Computed values

DFT-r2SCAN run on (001) Ga3OsY2 surface (space group No. 8) finished: specific surface energy = 1.00 J/m²
DFT-r2SCAN run on (010) RuNdCa2O6 surface (space group No. 7) finished: specific surface energy = 1.19 J/m²
r2SCAN+U with independent particles and HSE06's gap, where absorption reaches 1 per μm run on tetragonal MoBaO4, gap: HSE06, wavelength: 589, thickness: 500 finished: photon energy at which the absorption coefficient reaches 1 μm⁻¹ = 5.67 eV
DFT-r2SCAN run on GaRh5Zr2 (space group No. 55) finished: enthalpy of formation = -0.90 eV per atom
DFT-HSE06 run on spinel Co2SiO4 (remark: the magnetic order is undecided) finished: max. atomic moment = 2.64 μ_B, net magnetization = 1.04 T, E(lowest non-FM order) − E(FM) = 28 meV per magnetic atom [experimental value: Co2SiO4 (Pnma): ordered moment 3.35 μB (single crystal, for Co, 2.5 K, Co2 (4c) site, neutron diffraction)]
DFT-r2SCAN run on Ni3Sn-type La3Al (space group P63/mmc) finished: B0 = 39 GPa
DFT-r2SCAN run on GaNiTb (space group No. 62) finished: enthalpy of formation = -0.67 eV per atom
DFT-HSE06 run on GaIn3N4 (space group No. 8) finished: magnetic moment = 0.00 μ_B/atom